Formula, Space group, Case, Functional, Remark, Result
(110) surface of molybdenum with a 2×1 superstructure of oxygen in threefold hollows at half-monolayer coverage, -, "C atom (in C4H10O3P; bonded to 2 H and 2 C; one of 2 alike) of reacted BuPO3H2 (split into C4H10O3P (on Mo) and H (on O)), coverage 0.55 per nm²", PBEsol ΔSCF on r²SCAN+rVV10 geometries, not checked against measurements; other products may be lower, "core-level C 1s binding-energy shift (relative to C bonded to 2 H and 2 C in gaseous BuPO3H2, a mean over 2 such atoms, after adding the adsorbate-free surface's work function) -0.54 eV"
"missing O atom with N added, near the boundary of amorphous SiO2 on amorphous InGaZnO4", -, 2.2 Å into the amorphous InGaZnO4 from interface 2, r2SCAN, one site in one model; a metastable level in HSE06; the glass itself may hold the carrier; includes a wider rearrangement of the stack; an unsure charge correction; the same calculation in HSE06 missed its lab check, transition level above valence band of amorphous InGaZnO4 (+2/+1) 0.94 eV; transition level above valence band of amorphous InGaZnO4 (+1/0) 0.30 eV
diamond-cubic germanium, -, "substitutional aluminum impurity complexed with a substitutional nitrogen impurity, at the measured lattice, charge 0, C3v symmetry, atom: the defect's N, with 1 Al and 3 Ge as neighbours", r2SCAN, -, "single-atom (Einstein) wavenumber (stiffest axis, with all other atoms held) 463 cm-1; single-atom (Einstein) wavenumber (middle axis, with all other atoms held) 369 cm-1; single-atom (Einstein) wavenumber (softest axis, with all other atoms held) 368 cm-1"
"fluorinated monoclinic HfO2(001), with 7.6 bridging F per nm²", -, "C atom (bonded to 3 H and Si; one of 3 alike) of intact adsorbed SiMe3(NMe2), coverage 0.95 per nm²", r²SCAN ΔSCF on r²SCAN+rVV10 geometries, "not checked against measurements; one of several forms of this termination; the surface is metastable, as it has a lower form", core-level C 1s binding-energy shift (relative to C bonded to 3 H and Si in gaseous SiMe3(NMe2)) -0.04 eV; initial-state part of the C 1s shift (relative to C bonded to 3 H and Si in gaseous SiMe3(NMe2)) 0.95 eV; final-state (screening) part of the C 1s shift (relative to C bonded to 3 H and Si in gaseous SiMe3(NMe2)) -0.99 eV
bare β-Mo2N(001), -, "ordered monolayer of the carboxylic acid C7H6O2 (R-COOH → RCOO* + ½ H2, R = phenyl), 3.69 molecules per nm², 2 per cell", rev-vdW-DF2, this kind of calculation missed its lab check; r2SCAN+rVV10's magnetism here may be an artefact, "monolayer thickness (from the uncoated surface's top atom to the molecules', not counting H) 6.6 Å"
zinc-blende indium monophosphide, F-43m, "carbon substituting for phosphorus complexed with hydrogen at an interstitial site, in its lowest form at each charge", HSE06, -, change in formation energy at a hydrostatic volume change of -1.5% (charge 0) -48 meV; change in formation energy at a hydrostatic volume change of +1.5% (charge 0) 44 meV; change in formation energy at -2% biaxial strain in the (001) plane in the most favourable orientation (charge 0) -73 meV; change in formation energy at +2% biaxial strain in the (001) plane in the most favourable orientation (charge 0) 44 meV; change in formation energy at -1% strain under uniaxial stress along [110] in the most favourable orientation (charge 0) -31 meV; change in formation energy at +1% strain under uniaxial stress along [110] in the most favourable orientation (charge 0) -7 meV
In4AsP3, P-43m, "Bi on P's site, an ordered alloy, in the growth that favours it most, with chemical potentials relative to the elements of 0 eV for Bi and -0.62 eV for P", r²SCAN+rVV10 with HSE06 band edges, the defect may not keep this charge in a larger cell; not checked against measurements, formation energy with Fermi level at valence band top (charge +2) 1.22 eV
a-In–Ga–Zn–O with cation ratio In:Ga:Zn = 2:1:1, -, "O atom (bonded to 3 In and 1 Zn; 3.43 Å from the defect) at an O vacancy holding one H (charge +1; as H on metal; the missing O was bonded to 1 In and 2 Ga; nearest metals Ga at 1.7 Å, Ga at 2.2 Å, In at 2.3 Å, In at 3.0 Å and Zn at 3.4 Å)", r2SCAN, "not checked against measurements; a learned potential made the glass; without the cell's charged background, about 0.2 eV higher per unit of positive charge; with the core hole its sign may differ", initial-state O 1s binding-energy shift (relative to its element's mean in the defect-free film) 0.01 eV; initial-state O 1s binding-energy shift (relative to the same atom without the defect) 0.02 eV
bulk InAs (F-43m) in which 3.12% of the indium sites are occupied by zirconium (impurity density 5.6×10²⁰ cm⁻³), -, "periodic array of neutral dopants, at the undoped r2SCAN+rVV10 lattice, site symmetry 222, no spin-orbit coupling", LAK on r²SCAN geometries, "not checked against measurements; another form is close in energy, and other methods may prefer it; dopant states pin the Fermi level, so the carrier count is an estimate", mean energy of the third-lowest majority-spin Zr d level in the conduction band (above the valence band edge) 2.27 eV; bottom of the third-lowest majority-spin Zr d level in the conduction band (above the valence band edge) 2.03 eV; top of the third-lowest majority-spin Zr d level in the conduction band (above the valence band edge) 2.40 eV; filling of the third-lowest majority-spin Zr d level in the conduction band 0.0 %; share on Zr of the third-lowest majority-spin Zr d level in the conduction band 27 %
cleavage of the Si-N bond in Si(NHSiH3)(NH2)2-NH2 (Si3N4 cluster model) by aqueous F⁻ in the presence of NH4⁺, -, "3 further explicit waters, etchant at 1 mol/L, its parts already together, associative path", PBE0-D3(BJ)/SMD//B3LYP-D4, this method missed its lab check, "Gibbs energy of the reactant complex relative to the separated reactants (25 °C) 20.0 kJ/mol; Gibbs energy of the first transition state relative to the separated reactants (Si-F forms, 25 °C) 43.0 kJ/mol; Gibbs energy of the intermediate relative to the separated reactants (adduct, 25 °C) -18.6 kJ/mol; Gibbs energy of the second transition state relative to the separated reactants (Si-N breaks, 25 °C) 7.2 kJ/mol; Gibbs energy of the product complex relative to the separated reactants (25 °C) -54.7 kJ/mol"
"chlorinated α-Al2O3(0001), with 5.1 terminal Cl and 5.1 bridging OH per nm²", -, "reaction O-H* + ZrCl4 → O-ZrCl3* + HCl (first ligand exchange), 1.37 nm² cell", r²SCAN+rVV10, -, length of the new Zr-O bond in the product 2.27 Å
SiHBr3* → SiHBr2* + Br* on the Si-terminated Mo5Si3(110) surface, -, -, harmonic transition-state theory on RPBE//rev-vdW-DF2, -, "log10 of the backward rate constant in s⁻¹ (300 °C, per site at unit coverages) -6.9; log10 of the reaction probability per collision from the gas (300 °C) -11.4"
reaction Ni(iPr-amd)2(g) + 1/2 [Al(N(CH3)2)3]2(g) → NiAl(s) + 2 CH3CH(CH3)NC(CH3)NC(CH3)CH3(g) + 3/2 HN(CH3)2(g) + 3/2 CH3NCH2(g) + H2(g), -, "iPr-amd: N,N'-diisopropylacetamidinate", ωB97M-V with measured sublimation enthalpies and rev-vdW-DF2's formation energy of the solid, this method missed its lab check, reaction enthalpy at 298 K 2.97 eV
reaction Ti(N(CH3)2)3(Cp)* → Ti(N(CH3)2)2(Cp)* + N(CH3)2* on N/Ti-terminated TiN(100), -, -, harmonic transition-state theory on r²SCAN+rVV10//rev-vdW-DF2, the same calculation in rev-vdW-DF2 missed its lab check on barriers, log10 of the forward rate constant in s⁻¹ (200 °C) -2.4; log10 of the forward rate constant in s⁻¹ (300 °C) 0.2; log10 of the forward rate constant in s⁻¹ (400 °C) 2.1
F_O in amorphous In-Ga-Zn-O (In:Ga:Zn = 1:1:4), -, -, DD-PBE0, a learned potential made the glass; not checked against measurements; the sites that gave a value needn't be typical, "standard deviation over sites of the Fermi level, counted upwards from the conduction band minimum, at which the ion takes two electrons and parts into a neutral O vacancy and a distant ion (charge +1) 0.20 eV"
oxygen vacancy near the a-Y2O3/a-SiO2 interface, -, "1.7 Å into the amorphous Y2O3 from interface 1, at a site bonded to 4 Y, Fermi level at the VBM of amorphous Y2O3, against O2 molecules", r2SCAN, one site in one model; not converged with the cell's size; a lower structure may be missing; not checked against measurements, formation energy (charge +2) -0.21 eV
a-Y2O3, -, "one triplet O2 molecule, at one cell's bottleneck, in a ring of 4 Y and 4 O atoms, centred 1.74 Å from the nearest atom of the undisturbed glass, closest contact O to O 2.08 Å", r²SCAN on r²SCAN+rVV10 geometries, "not checked against measurements; a learned potential made the glass; the search can miss sites where the gas takes an electron or reacts; for the intact gas, which may also react with the glass; the gas is partly an ion, which semilocal DFT favours; some of the gas's spin passes to the glass; the barrier is only a lower bound for its path", "barrier to permeation (highest point of the easiest path through the glass, relative to the free gas) 1.78 eV; barrier to diffusion (highest point of the easiest path through the glass, relative to the lowest site) 1.54 eV"
amorphous InGaZnO4 with 6.9 OH per nm², -, "band of the W-O stretch of OH bonded to Ga and W (one mode per cell) at the reacting site after the step O-WF5* + H2O → O-WF4(OH)* + HF (earlier: WF6 binds at O-H and loses F as HF), 1.2 nm² cell", PBEsol, "such values missed their lab check in r2SCAN+rVV10; one small patch, and a learned potential made the glass; the product may have lower forms", harmonic wavenumber 409 cm-1
Cl diffusion in the Σ9 symmetric tilt grain boundary of fcc Ir with (221) boundary plane and [1-10] tilt axis, -, -, PBEsol, the same calculation in r2SCAN missed its lab check, energy of the substitutional Cl above the most stable state of Cl there 0.00 eV; energy of the pair of substitutional Cl and a vacancy on Ir sites above the most stable state of Cl there 0.53 eV; energy of the Cl interstitial or interstitialcy above the most stable state of Cl there 1.58 eV
adsorbate-free bixbyite In2O3(111), -, "etch step SF4(g) → F (on 2 In) + SF3 (on 1 O) (SF4 breaking its S-F bond), 1.78 nm² cell", r²SCAN+rVV10, charges from the smooth valence density, total Bader charge of the atoms that came from the gas (with the products adsorbed) -0.28 e
Si(110) surface with all other surface sites capped by H, -, "reaction SiCl4(g) → SiCl3* + Cl* (dissociative adsorption) at two top atoms that face each other across a trough (bare Si and bare Si), 1.25 nm² cell", r²SCAN+rVV10, -, zero-point correction to the activation barrier (from the adsorbed state) -0.01 eV; zero-point correction to the transition-state energy (relative to the separated reactants) -0.01 eV; zero-point correction to the adsorption energy before reaction 0.01 eV; zero-point correction to the reaction energy (from the separated reactants to the product) 0.04 eV
PCl3 on a distorted clean cubic TaN(100) surface, -, "coverage 0.65 per nm², reacted: split into P (on N and Ta) and 3 × Cl (on Ta), 3 P-Cl bonds opened", vdW-DF2, "the same calculation in r2SCAN+rVV10 missed its lab check; the clean slab has a lower form in this method; may include a relaxation of the slab itself; the thin slab distorts; the surface is metastable, as it has a lower form", reactive adsorption energy from the gas (negative if exothermic) -6.44 eV
gaseous InCl(NMe2), -, name: chloro(dimethylamido)indium, binary-encounter-Bethe (BEB) theory on Hartree-Fock orbitals with an ωB97M-V threshold, this method missed its lab check, peak total electron-impact ionization cross section 15.0 Å²
Sb substituted at the Ta position in non-crystalline Ta39Al14N47, -, mean over sites, r2SCAN, not checked against measurements; a learned potential made the glass; some hops don't start from their lowest state; sites were chosen for an easy hop of the host's atom, barrier to hop into a neighbouring Ta vacancy 1.15 eV
pristine Ru(0001), -, "surface Ru atom (bonded to H and 9 Ru, and to C of the adsorbate; level with the adsorbate-free surface's top heavy atom; one of 2 alike) beside intact adsorbed NiCp2, coverage 0.99 per nm²", r²SCAN on r²SCAN+rVV10 geometries, "partly dissociated, with a bond stretched by over 18%", "Bader charge of Ru (ground state) 0.02 e; Bader charge of Ru (with the core hole, counting its charge) -0.26 e"
(101) surface of α-cristobalite SiO2 with 4.9 Q³ silanols/nm², -, "band of the Ta-O stretch of OH bonded to Ta (mixed with the bend of OH bonded to Ta; the higher in wavenumber of 2 such; one mode per cell) at the reacting site before the step Ta-O-H* + HfCl4 → Ta-O-HfCl3* + HCl (earlier: TaCl5 binds at O-H and loses Cl as HCl, then H2O replaces the grafted group's Cl with OH, releasing HCl (four times)), 1.6 nm² cell", PBEsol, "not checked against measurements; rough, from few k-points", "infrared intensity (per cell, summed over both in-plane directions) 170 km/mol"
"γ-polytype InSe (R3m) where As occupies 2% of the Se sites, dopant density 3.4 × 10²⁰ cm⁻³", -, "bulk layered crystal, periodic array of neutral dopants, site beside 3 In (in its layer's lower half, along z), at the undoped r2SCAN+rVV10 lattice, site symmetry 3m, no spin-orbit coupling", TASK on r²SCAN+rVV10 geometries, "not checked against measurements; another form is close in energy, and other methods may prefer it; the mass is rough, as the band is strongly mixed", "band velocity relative to the undoped band's (corrected for the array's band folding, at the Fermi surface) 0.96"
sphalerite zinc monoselenide, -, "silicon substituting for zinc, charge +2, no free-carrier scattering, 1e20 defects/cm³", HSE06 (partly with r²SCAN force constants) + T-matrix and Boltzmann transport, the same calculation in r2SCAN missed its lab check on dopants that give free carriers; the defect's scattering is probably a little low, lattice thermal conductivity at 300 K (with only the defect's force-constant change) 12.9 W/(m K)
cubic LiAl3, Pm-3m, "carbon at an interstitial site complexed with an aluminum vacancy defect, in a hole beside the vacant site", RPBE + defect scattering theory, not checked against measurements, residual resistivity in the dilute limit 11.2 μΩ cm per at.%
cubic AlAs (aluminium arsenide), F-43m, "interstitial Cu at the Al core of the 60° perfect dislocation, Burgers vector 1/2⟨110⟩, line along ⟨110⟩, glide plane (111), core structure: glide set, with a 5/7 ring and a single period, one defect per 16.1 Å of line", HSE06 on r²SCAN geometries, "not checked against measurements; includes the potential of a charged line, which depends on the cell", "transition level above the bulk valence band (+1/0, at the core) 0.87 eV; transition level above the bulk valence band (0/-1, at the core) 1.02 eV"
intermediate along the aqueous pathway breaking the Si-O bond of Si(CH3)(OH)2-OSiH3 (cluster model for an organosilicate low-k dielectric) by OH⁻, -, "2 further explicit waters, etchant at 1 mol/L, associative path; at this point: adduct", ωB97M-V/SMD//B3LYP-D4, -, Si-O Wiberg bond order (bond to the leaving group) 0.49; intrinsic atomic orbital charge on the central Si 1.77 e; intrinsic atomic orbital charge on the leaving O -1.05 e
defect complex of Cu_In and H near the interface of amorphous HfO2 on amorphous In2O3, -, 3.2 Å into the amorphous In2O3 from interface 1, r2SCAN, one site in one model; the glass itself may hold the carrier; includes a wider rearrangement of the stack; involves a charge at which the stack's own anions bond to each other; its depth differs with its charge; not checked against measurements, transition level above valence band of amorphous In2O3 (+4/+3) 0.01 eV; transition level above valence band of amorphous In2O3 (+3/+1) 0.48 eV; transition level above valence band of amorphous In2O3 (+3/0) 0.64 eV